Computed values

formula & symmetry & system & theory & remark & result & experiment \\
\hline
CaMnGe$_{2}$O$_{7}$ & No. 5 & Cl$_\text{O}$ defect (site 2 of 4), 1/21 substitution & HISS & - & calculated widest gap near the Fermi level 3.395 eV; calculated gap between filled and empty levels 3.395 eV; net spin moment of the cell 10 μB; largest spin moment on one atom 3.387 μB & - \\
In3AlP2Sb2 & Fmm2 & neutral In-on-Al antisite, 32-atom cell & evGW0@r2SCAN & - & calculated widest gap near the Fermi level 0.437 eV; calculated gap between filled and empty levels 0.437 eV & - \\
orthorhombic barium titanium oxide & - & - & B3LYP & - & calculated widest gap near the Fermi level 4.395 eV; calculated gap between filled and empty levels 4.395 eV & BaTiO3 (tetragonal, P4mm): band gap 3.3 eV \\
In$_{2}$Ga$_{4}$P$_{5}$Sb & No. 8 & V$_\text{In}$ (q = 0) defect (next to 4 P), 36 atoms per supercell & HSE06 & doubtful: differences from other cells or methods may come from unequal k-meshes, smearings or other settings & calculated widest gap near the Fermi level 0.880 eV; net spin moment of the cell 1 μB; largest spin moment on one atom 0.231 μB & - \\
MgSe$_{2}$ & No. 58 & Se$_\text{Mg}$ (q = 0) defect, 24 atoms per supercell & EV93 & - & calculated widest gap near the Fermi level 0.440 eV; calculated gap between filled and empty levels 0.440 eV & - \\
Ag3PSe4 & Pmn21 & Bi substituting for Ag (site 2 of 2), 1 in 12 & RS-DDH & - & calculated widest gap near the Fermi level 1.374 eV; calculated gap between filled and empty levels 1.374 eV & - \\
Pb$_{4}$CdS$_{5}$ & No. 79 & Ga$_\text{Cd}$ defect, 1/4 substitution & r2SCAN & - & calculated widest gap near the Fermi level 1.272 eV; calculated gap between filled and empty levels 0.000 eV & - \\
WMoSTe$_{3}$ & No. 156 & V$_\text{W}$ (q = 0) defect (next to 3 S and 3 Te), 48 atoms per supercell & PBE0 & - & calculated widest gap near the Fermi level 0.929 eV; calculated gap between filled and empty levels 0.929 eV & - \\
Cd$_{3}$Zn$_{3}$S$_{2}$Se$_{4}$ & No. 8 & Al$_\text{Zn}$ defect (site 2 of 3), 1/9 substitution & LDA & - & calculated widest gap near the Fermi level 0.733 eV; calculated gap between filled and empty levels 0.000 eV & - \\
BaSrGeSe4 & P21/m & In substituting for Ge, 1 in 4 & r2SCAN & - & calculated widest gap near the Fermi level 1.688 eV; calculated gap between filled and empty levels 0.000 eV & - \\
Ga5AlP5As & P3m1 & Sn substituting for P (site 1 of 5), 1 in 15 & HSE06 & - & calculated widest gap near the Fermi level 1.222 eV; calculated gap between filled and empty levels 0.000 eV & - \\
KGeF$_{2}$Cl & No. 11 & K$_\text{i}$ (q = 0) defect, 40 atoms per supercell & HSE06 & - & calculated widest gap near the Fermi level 3.808 eV; calculated gap between filled and empty levels 0.000 eV & - \\